Calculations on an O atom (bonded to 1 In, 1 Ga and 1 Zn; 1.70 Å from the defect) at interstitial H (charge +1; as a hydroxyl; nearest metals Ga at 2.4 Å, Ga at 2.5 Å, In at 2.5 Å, In at 2.6 Å and Zn at 3.3 Å) in amorphous InGaZnO4 with r2SCAN (remark: not checked against measurements; a learned potential made the glass; without the cell's charged background, about 0.2 eV higher per unit of positive charge; with the core hole its sign may differ) yield an initial-state O 1s binding-energy shift (relative to its element's mean in the defect-free film) of 0.17 eV and an initial-state O 1s binding-energy shift (relative to the same atom without the defect) of 0.53 eV.